## (11-24) TB in MoP (WC structure)
PBEsol + Landauer transport results
remark: the same calculation in r2SCAN missed its lab check on pure metals' clean boundaries
specific resistance: 1.39 fΩ m²
mean electron reflection probability: 50.8 %
Landauer conductance per area: 0.3648 ×10¹⁵ S/m²

## the bcc Mo(110) / 2.6 O atoms per nm² / fcc Cu(111) junction, listed from the bottom up, matched at 11:14 surface cells, strained by up to 1.7%, each crystal's close-packed rows turned from the last one's by 4°
PBEsol + Landauer transport results
remark: the same calculation in r2SCAN missed its lab check on sharp joins of pure metals; an idealized interface
specific resistance: 1.15 fΩ m²
mean electron reflection probability (incident from the lower Mo): 58.4 %
mean electron reflection probability (incident from the upper Cu): 55.4 %
Landauer conductance per area: 0.4971 ×10¹⁵ S/m²

## Si-rich antiphase boundary on (1 1 1) with displacement vector 1/2[1 0 0] in fluorite NiSi2
r²SCAN + Landauer transport results
remark: this method missed its lab check on pure metals' clean boundaries
specific resistance: 1.04 fΩ m²
mean electron reflection probability: 37.2 %
Landauer conductance per area: 0.3586 ×10¹⁵ S/m²

## Σ21 (4-21)[11-2] symmetric tilt grain boundary in fcc Cu
r²SCAN + Landauer transport results
remark: this method missed its lab check
specific resistance: 0.105 fΩ m²
mean electron reflection probability: 10.7 %
Landauer conductance per area: 1.022 ×10¹⁵ S/m²

## the Σ5 (110)/(7-10)[001] asymmetric tilt grain boundary in bcc Nb
PBEsol + Landauer transport results
remark: the same calculation in r2SCAN missed its lab check; may depend on the cell's size
specific resistance: 0.612 fΩ m²
mean electron reflection probability (incident from the (110) grain): 53.4 %
mean electron reflection probability (incident from the (7-10) grain): 54.6 %
Landauer conductance per area: 0.8823 ×10¹⁵ S/m²

## (111)-oriented fcc Cu/fcc Rh bimetallic interface, intermixed interface with ~50% of atoms randomly swapped between its two planes, lowest-energy of 3 small models, bottom crystal first, 13:12 matched surface cells, up to 1.1% strain, close-packed rows mutually rotated by 16°
PBEsol + Landauer transport results
remark: the same calculation in r2SCAN missed its lab check on sharp joins of pure metals; the mixing is imposed, and needn't be stable
specific resistance: 0.700 fΩ m²
mean electron reflection probability (incident from the lower Cu): 34.5 %
mean electron reflection probability (incident from the upper Rh): 67.4 %
Landauer conductance per area: 0.7279 ×10¹⁵ S/m²

## Σ13 (320)[001] symmetric tilt grain boundary in CsCl-type RuAl
PBEsol + Landauer transport results
remark: the same calculation in r2SCAN missed its lab check on pure metals' clean boundaries; may depend on the cell's size; its magnetic state is unsure
specific resistance: 1.03 fΩ m²
mean electron reflection probability: 58.2 %
Landauer conductance per area: 0.5670 ×10¹⁵ S/m²

## bcc Mo(110) / Zr-terminated P6/mmm Zr4Al3(10-10) junction, bottom → top, 12:3 surface cells, ε_max = 2.9%, close-packed rows ∥
PBEsol + Landauer transport results
remark: the same calculation in r2SCAN missed its lab check on sharp joins of pure metals; an idealized interface
specific resistance: 3.62 fΩ m²
mean electron reflection probability (incident from the lower Mo): 84.4 %
mean electron reflection probability (incident from the upper Zr4Al3): 50.4 %
Landauer conductance per area: 0.1859 ×10¹⁵ S/m²

## Σ5 (430)/(100)[001] asymmetric tilt grain boundary in CsCl-type IrAl
PBEsol + Landauer transport results
remark: the same calculation in r2SCAN missed its lab check on pure metals' clean boundaries; may not be converged
specific resistance: 7.03 fΩ m²
mean electron reflection probability (incident from the (430) grain): 69.3 %
mean electron reflection probability (incident from the (100) grain): 70.9 %
Landauer conductance per area: 0.09978 ×10¹⁵ S/m²

## the Mo-terminated A15 Mo3Al(001) / 8.2 F atoms per nm² / AlMo2-terminated A15 Mo3Al(001) junction, listed from the bottom up, close-packed rows parallel
PBEsol + Landauer transport results
remark: the same calculation in r2SCAN missed its lab check on sharp joins of pure metals; an idealized interface; a lower structure may exist
specific resistance: 3.15 fΩ m²
mean electron reflection probability: 63.7 %
Landauer conductance per area: 0.2019 ×10¹⁵ S/m²

## 64-degree asymmetric boundary where the (7 -5 10) face of one C11b WSi2 grain meets the (3 -1 22) face of another
LAK + Landauer transport results
remark: the same calculation in r2SCAN missed its lab check on pure metals' clean boundaries; a lower structure may exist; sensitive to the cell, as the crystal has few channels
specific resistance: 14.3 fΩ m²
mean electron reflection probability (incident from the (7 -5 10) grain): 66.6 %
mean electron reflection probability (incident from the (3 -1 22) grain): 67.1 %
Landauer conductance per area: 0.04672 ×10¹⁵ S/m²

## asymmetric 35.4° grain boundary (1 -4 1)/(-11 -4 5) (Σ27) in CsCl-type OsAl
r²SCAN + Landauer transport results
remark: this method missed its lab check on pure metals' clean boundaries
specific resistance: 1.84 fΩ m²
mean electron reflection probability (incident from the (1 -4 1) grain): 70.6 %
mean electron reflection probability (incident from the (-11 -4 5) grain): 71.4 %
Landauer conductance per area: 0.3851 ×10¹⁵ S/m²

## (10-13)[1-210] symmetrical tilt boundary in hexagonal close-packed ruthenium
r²SCAN + Landauer transport results
remark: this method missed its lab check; may not be converged
specific resistance: 0.318 fΩ m²
mean electron reflection probability: 35.8 %
Landauer conductance per area: 1.127 ×10¹⁵ S/m²

## Σ85 (920)[001] symmetric tilt grain boundary in fcc Al
PBEsol + Landauer transport results
remark: the same calculation in r2SCAN missed its lab check
specific resistance: 0.283 fΩ m²
mean electron reflection probability: 30.2 %
Landauer conductance per area: 1.067 ×10¹⁵ S/m²

## the fcc Cu(111) / 1 atomic plane of bcc Ta(110) / fcc Cu(111) junction, listed from the bottom up, matched at 14:10:14 surface cells, strained by up to 2.1%, each crystal's close-packed rows turned from the last one's by 9° then 9°, the two leads aligned
PBEsol + Landauer transport results
remark: the same calculation in r2SCAN missed its lab check on sharp joins of pure metals; an idealized interface; a layer is distorted or partly rebuilt; a lower structure may exist
specific resistance: 0.976 fΩ m²
mean electron reflection probability: 52.1 %
Landauer conductance per area: 0.5342 ×10¹⁵ S/m²

## Σ17 (410)[001] symmetric tilt grain boundary in CsCl-type RhAl
LAK + Landauer transport results
remark: the same calculation in r2SCAN missed its lab check on pure metals' clean boundaries
specific resistance: 2.14 fΩ m²
mean electron reflection probability: 48.7 %
Landauer conductance per area: 0.2275 ×10¹⁵ S/m²

## the asymmetric 35.4° grain boundary (1 -4 1)/(-11 -4 5) (Σ27) in L12 Al3Li
PBEsol + Landauer transport results
remark: the same calculation in r2SCAN missed its lab check on pure metals' clean boundaries; a form of nearly equal energy has another resistance
specific resistance: 0.712 fΩ m²
mean electron reflection probability (incident from the (1 -4 1) grain): 40.0 %
mean electron reflection probability (incident from the (-11 -4 5) grain): 40.2 %
Landauer conductance per area: 0.5629 ×10¹⁵ S/m²

## (30-32)[1-210] symmetrical tilt boundary in hexagonal close-packed rhenium
PBEsol + SOC + Landauer transport results
remark: the same calculation in r2SCAN missed its lab check
specific resistance: 1.22 fΩ m²
mean electron reflection probability: 54.1 %
Landauer conductance per area: 0.4421 ×10¹⁵ S/m²

## Σ3 (110) twist grain boundary in rock-salt TaC
LAK + Landauer transport results
remark: the same calculation in r2SCAN missed its lab check on pure metals' clean boundaries
specific resistance: 1.49 fΩ m²
mean electron reflection probability: 61.7 %
Landauer conductance per area: 0.4141 ×10¹⁵ S/m²

## CsCl-type RhAl(110) / 4 atomic planes of bcc Ta(110) / CsCl-type RhAl(110) junction, layers named in order from the bottom, domain matching 4:6:4 in surface cells, strain within 2.7%, close-packed rows offset in azimuth by 16° then 16° relative to the preceding layer
r²SCAN + Landauer transport results
remark: this method missed its lab check on sharp joins of pure metals; an idealized interface
specific resistance: 7.94 fΩ m²
mean electron reflection probability: 77.3 %
Landauer conductance per area: 0.09737 ×10¹⁵ S/m²

## bcc W(110) / 7 atomic planes of N-terminated rock-salt TiN(111) / bcc Mo(110) junction, layers bottom-up, 10:9:10 surface cells, max. strain 1.1%, close-packed directions parallel
PBEsol + SOC + Landauer transport results
remark: the same calculation in r2SCAN missed its lab check on sharp joins of pure metals; an idealized interface
specific resistance: 2.74 fΩ m²
mean electron reflection probability (incident from the lower W): 65.4 %
mean electron reflection probability (incident from the upper Mo): 77.6 %
Landauer conductance per area: 0.2612 ×10¹⁵ S/m²

## the fcc Cu(111) / hcp Ru(0001) junction, the lowest in energy of 3 small samples, listed from the bottom up, matched at 13:12 surface cells, strained by up to 1.4%, each crystal's close-packed rows turned from the last one's by 16°, with about 50% of the atoms exchanged at random between the two interfacial planes
r²SCAN + Landauer transport results
remark: this method missed its lab check on sharp joins of pure metals; the mixing is imposed, and needn't be stable
specific resistance: 0.982 fΩ m²
mean electron reflection probability (incident from the lower Cu): 47.7 %
mean electron reflection probability (incident from the upper Ru): 66.4 %
Landauer conductance per area: 0.5809 ×10¹⁵ S/m²

## asymmetric 35.4° grain boundary (1 -4 1)/(-11 -4 5) (Σ27) in fcc Ir
LAK + Landauer transport results
remark: the same calculation in r2SCAN missed its lab check; a form of nearly equal energy has another resistance
specific resistance: 0.649 fΩ m²
mean electron reflection probability (incident from the (1 -4 1) grain): 56.9 %
mean electron reflection probability (incident from the (-11 -4 5) grain): 56.1 %
Landauer conductance per area: 0.8707 ×10¹⁵ S/m²

## asymmetric 40° grain boundary (8 -5 2)/(1 -3 1) in L10 TiAl
r²SCAN + Landauer transport results
remark: this method missed its lab check on pure metals' clean boundaries; a form of nearly equal energy has another resistance; without spin, though a magnetic state lies lower; its magnetic state is unsure; its electronic or magnetic state is unsure
specific resistance: 1.75 fΩ m²
mean electron reflection probability (incident from the (8 -5 2) grain): 59.7 %
mean electron reflection probability (incident from the (1 -3 1) grain): 60.0 %
Landauer conductance per area: 0.3423 ×10¹⁵ S/m²

## fcc Ir(111)/NaCl-type HfN(001) (4 atomic layers)/fcc Ir(111) stack, stack listed bottom to top, 5:3:5 surface unit cells, maximum strain 2.7%, twist between close-packed rows of successive crystals 14° then 14°, leads aligned
LAK + Landauer transport results
remark: the same calculation in r2SCAN missed its lab check on sharp joins of pure metals; an idealized interface
specific resistance: 29.1 fΩ m²
mean electron reflection probability: 98.2 %
Landauer conductance per area: 0.03369 ×10¹⁵ S/m²

## the W2N (fcc metal with ordered N in half of its octahedral holes)(001) / bcc Mo(110) junction, listed from the bottom up, matched at 3:8 surface cells, strained by up to 2%, each crystal's close-packed rows turned from the last one's by 8°
LAK + Landauer transport results
remark: the same calculation in r2SCAN missed its lab check on sharp joins of pure metals; an idealized interface; may not be converged; a lower structure may exist
specific resistance: 3.33 fΩ m²
mean electron reflection probability (incident from the lower W2N): 68.9 %
mean electron reflection probability (incident from the upper Mo): 80.0 %
Landauer conductance per area: 0.2234 ×10¹⁵ S/m²

## the (22-41)[1-100] symmetric tilt grain boundary in hcp Os
r²SCAN + Landauer transport results
remark: this method missed its lab check
specific resistance: 0.735 fΩ m²
mean electron reflection probability: 47.0 %
Landauer conductance per area: 0.6392 ×10¹⁵ S/m²

## symmetric Σ17(334)[1-10] tilt boundary in face-centered cubic silver
LAK + Landauer transport results
remark: the same calculation in r2SCAN missed its lab check; a lower structure may exist; may depend on the cell's size; the boundary changed form in its last relaxation
specific resistance: 0.0983 fΩ m²
mean electron reflection probability: 7.85 %
Landauer conductance per area: 0.7992 ×10¹⁵ S/m²

## bcc Mo(110) / L12 Ni3Si(111) junction, bottom-to-top order, 12:4 surface-cell match, maximum strain 2.5%, 7° twist between close-packed rows of successive crystals
LAK + Landauer transport results
remark: the same calculation in r2SCAN missed its lab check on sharp joins of pure metals; an idealized interface
specific resistance: 4.74 fΩ m²
mean electron reflection probability (incident from the lower Mo): 86.5 %
mean electron reflection probability (incident from the upper Ni3Si): 55.3 %
Landauer conductance per area: 0.1496 ×10¹⁵ S/m²

## bcc W(110) / C11b MoSi2(110) junction, bottom-to-top order, 10:4 surface-cell match, maximum strain 0.6%, 4° twist between close-packed rows of successive crystals
LAK + Landauer transport results
remark: the same calculation in r2SCAN missed its lab check on sharp joins of pure metals; an idealized interface; sensitive to the cell, as the crystal has few channels
specific resistance: 14.0 fΩ m²
mean electron reflection probability (incident from the lower W): 92.6 %
mean electron reflection probability (incident from the upper MoSi2): 51.2 %
Landauer conductance per area: 0.05135 ×10¹⁵ S/m²

## Ir(111) (fcc)/Ru2Al3(110) (Os2Al3-type) contact, bottom-to-top order, 15:3 surface-cell match, maximum strain 2.1%, 25° twist between close-packed rows of successive crystals
r²SCAN + Landauer transport results
remark: this method missed its lab check on sharp joins of pure metals; an idealized interface
specific resistance: 2.10 fΩ m²
mean electron reflection probability (incident from the lower Ir): 84.3 %
mean electron reflection probability (incident from the upper Ru2Al3): 41.5 %
Landauer conductance per area: 0.2998 ×10¹⁵ S/m²

## Σ3(552)/(112)[1-10] asymmetric tilt GB in bcc Ta
LAK + Landauer transport results
remark: the same calculation in r2SCAN missed its lab check; may depend on the cell's size
specific resistance: 1.33 fΩ m²
mean electron reflection probability (incident from the (552) grain): 68.4 %
mean electron reflection probability (incident from the (112) grain): 68.8 %
Landauer conductance per area: 0.5142 ×10¹⁵ S/m²